RhO2 (Pa-3), (110) surface, 5.1 Å film by DFT (PBEsol) => electronic density of states near the Fermi level (within about 0.2 eV) 0.717 states/eV per atom
Ti2WRu (#123), (110) face, 8.7 Å thick film by MS0 => electronic density of states near the Fermi level (within about 0.2 eV) 1.212 states/eV per atom
Nb5Mo4Al (#123), (110) face, 9.1 Å thick film by DFT (PBEsol) => electronic density of states near the Fermi level (within about 0.2 eV) 0.873 states/eV per atom
BaY2O2 (I4/mmm) by OFR2 => electronic density of states near the Fermi level (within about 0.2 eV) 0.583 states/eV per atom
SrNiGeN (P4/nmm) by MGGAC (remark: doubtful) => electronic density of states near the Fermi level (within about 0.2 eV) 0.256 states/eV per atom
Mg6Sn5Bi (#71), (001) face, 7.2 Å thick film by r2SCAN+D3(BJ) (remark: doubtful) => electronic density of states near the Fermi level (within about 0.2 eV) 0.383 states/eV per atom
SrPtAs, (11-20) film, with a thickness of about 11 Å, orientation given in the ordered crystal's own axes by DFT (r2SCAN) => electronic density of states near the Fermi level (within about 0.2 eV) 0.429 states/eV per atom
ZrNbSe4 (#10), sheet, 2 monolayers by r2SCAN+D3(BJ) => electronic density of states near the Fermi level (within about 0.2 eV) 0.435 states/eV per atom
IrRh3 (#47), (110) face, 8.8 Å thick film by hybrid DFT (HSE06) (remark: doubtful) => electronic density of states near the Fermi level (within about 0.2 eV) 0.901 states/eV per atom
VCr, (010) film, around 10 Å thick, {110} surface in the parent cubic setting, substitutional Mo on the outermost Cr sites by DFT (PBEsol) => electronic density of states near the Fermi level (within about 0.2 eV) 0.838 states/eV per atom
PtTe (#131), (101) face, 6.8 Å thick film by optB88-vdW => electronic density of states near the Fermi level (within about 0.2 eV) 0.603 states/eV per atom
V5Si (#65), (010) face, 12.2 Å thick film by DFT (PBEsol) => electronic density of states near the Fermi level (within about 0.2 eV) 1.209 states/eV per atom
Sc4RhAu2Ag (#166), (11-20) face, 7.1 Å thick film by DFT (PBEsol) => electronic density of states near the Fermi level (within about 0.2 eV) 0.743 states/eV per atom
RhPd5 (Cmmm), (010) surface, 5.8 Å film by DFT (r2SCAN) => electronic density of states near the Fermi level (within about 0.2 eV) 2.097 states/eV per atom
V4GaS8 (#216), (001) face, 9.5 Å thick film by DFT (PBEsol) => electronic density of states near the Fermi level (within about 0.2 eV) 0.618 states/eV per atom
InSn5 (Cmmm), (010) surface, 14.4 Å film by DFT (LDA) (remark: doubtful) => electronic density of states near the Fermi level (within about 0.2 eV) 0.462 states/eV per atom